Calculated properties

| Crystal | Symmetry | Case | Method | Remark | ²⁹Si a_iso [MHz] | Anisotropic part b of the silicon-29 hyperfine interaction (where A∥ = a + 2b) [MHz] |
|---|---|---|---|---|---|---|
| 4H-SiC | P63mc | vanadium (V, which isn't a vacancy) on Si's site, 4H polytype, charge 0, spin 1/2, on the quasi-cubic site of Si, about Cs symmetry, nucleus: Si with 4 C at 1.87 to 1.89 Å, 3.09 Å from the atom with the most spin, mean of 2 alike, the higher in isotropic coupling's size of 2 such | r2SCAN on HSE06 geometries | the isotropic part lacks core polarization | -28.3 | -1.56 |
| diamond cubic Si | Fd-3m | Ga on Si's site next to interstitial Mn, charge +1, spin 5/2, about C3v symmetry, nucleus: Si with 4 Si at 2.35 to 2.36 Å, 4.48 Å from the atom with the most spin, mean of 6 alike | DD-PBE0 on HSE06 geometries | the isotropic part lacks core polarization | -1.45 | -0.26 |